Computed values

Compound; Symmetry; Case; Functional; Cell volume per atom [Å³/atom]
CuMn2BiSe4 (copper manganese bismuth selenide); Cm; -2% uniaxial strain along [010]; DFT (PBEsol); 23.8